Calculated properties

At the r2SCAN-D4//ωB97X-D3(BJ) level, the entrance-channel complex of the gas-phase AlH(CH$_{3}$O)(CH$_{3}$) + CH$_{3}$OH → AlH(CH$_{3}$O)$_{2}$ + CH$_{4}$ protolysis (2S+1 = 1) (remark: not checked against measurements) shows a H(298 K) − ΣH(free reactants, 298 K) of -87.0 kJ/mol.
According to PBE0-D3(BJ)//ωB97X-D3(BJ), the entrance-channel complex of the gas-phase MoI$_{4}$ + H$_{2}$O$_{2}$ → Mo(OOH)I$_{3}$ + HI protolysis (spin multiplicity 3) (remark: not checked against measurements) has a H(298 K) − ΣH(free reactants, 298 K) of -44.2 kJ/mol.
According to PBE0-D3(BJ)//ωB97X-D3(BJ), the product complex of the gas-phase protolysis Ta((CH3)3CN)(N(CH3)2)3 + (CH3)2NNH2 → Ta(CH3N(CH3)NH)((CH3)3CN)(N(CH3)2)2 + HN(CH3)2 (2S+1 = 1) (remark: not checked against measurements) has a H(298 K) − ΣH(free reactants, 298 K) of -67.2 kJ/mol.
According to PW6B95-D3(BJ)//ωB97X-D3(BJ), an intermediate of the gas-phase oxidative addition MoHCp(CO)2 + H2 → MoH3Cp(CO)2 (singlet state, old and new bonds both present) (remark: not checked against measurements) has a H(298 K) − ΣH(free reactants, 298 K) of -94.8 kJ/mol.